Simulation summary

Q: What does SevenNet-0 (machine-learned potential) give for RbTiOSe (Pmm2) (remark: doubtful: it relaxed to a cell whose proportions differ from the given one's by over 8%)?
A: The lowest optical phonon at the zone centre (negative if imaginary) is 68.61 cm⁻¹.

Q: What does PET-OMat-S (machine-learned potential) give for Nb₈Ni₂GaSi (P422)?
A: The lowest optical phonon at the zone centre (negative if imaginary) is 105.0 cm⁻¹.

Q: What does PBE give for orthorhombic NaBF₄ (+2% biaxial strain parallel to (001), zero out-of-plane strain)?
A: The lowest optical phonon at the zone centre (negative if imaginary) is 37.73 cm⁻¹, the mean electronic relative permittivity is 1.724 and the long-wavelength refractive index (mean over directions) is 1.313.
Measurements on unstrained NaBF4 (Cmcm) find a refractive index of 1.301 (at 589 nm, middle principal value).

Q: What does rev-vdW-DF2 give for HfTe₂ (P-3m1)?
A: The lowest optical phonon at the zone centre (negative if imaginary) is 82.91 cm⁻¹.

Q: What does PBEsol give for W₂MoSi₆ (C222) (+2.4% isotropic strain within the (100) plane)?
A: The lowest optical phonon at the zone centre (negative if imaginary) is 141.9 cm⁻¹.

Task: estimate the MACE-MPA-0 (machine-learned potential) result for YTaReZn (F-43m).
Answer: lowest optical phonon at the zone centre (negative if imaginary) 99.39 cm⁻¹

Task: estimate the GFN1-xTB (tight binding) result for tetragonal PtS (remark: doubtful: it relaxed to a cell whose proportions differ from the given one's by over 8%).
Answer: lowest optical phonon at the zone centre (negative if imaginary) 76.38 cm⁻¹

Q: What does PBEsol give for Ti₂PdZn (P4/mmm) (+2% isotropic strain within the (001) plane)?
A: The lowest optical phonon at the zone centre (negative if imaginary) is 126.4 cm⁻¹.

Q: What does MACE-MPA-0 (machine-learned potential) give for Sc₆GaAlN₈ (P3m1) (remark: doubtful)?
A: The lowest optical phonon at the zone centre (negative if imaginary) is 72.06 cm⁻¹.

Q: What does PBEsol give for MgCdNF (P3m1) (at 6 GPa)?
A: The lowest optical phonon at the zone centre (negative if imaginary) is 61.94 cm⁻¹.

Task: estimate the PBE result for ScIn2GaN4 (P3m1) (at 7.5 GPa).
Answer: lowest optical phonon at the zone centre (negative if imaginary) 62.26 cm⁻¹

Q: What does PBEsol give for Sc₂InN₃ (P4/mmm)?
A: The lowest optical phonon at the zone centre (negative if imaginary) is 90.95 cm⁻¹.

Task: estimate the SevenNet-l3i5 (machine-learned potential) result for CoNi₂Pd (P2/m).
Answer: lowest optical phonon at the zone centre (negative if imaginary) 66.08 cm⁻¹

Task: estimate the PET-OMAD-S (machine-learned potential) result for WAl (Cmmm).
Answer: lowest optical phonon at the zone centre (negative if imaginary) 51.48 cm⁻¹

Q: What does AM05 give for KMgScN₂ (P-4m2) (ε_[001] = +1.6%, uniaxial)?
A: The lowest optical phonon at the zone centre (negative if imaginary) is 53.49 cm⁻¹.

Q: What does LDA give for HfS₂ (P-3m1) (cell parameters taken from HfSe₂)?
A: The lowest optical phonon at the zone centre (negative if imaginary) is 144.3 cm⁻¹.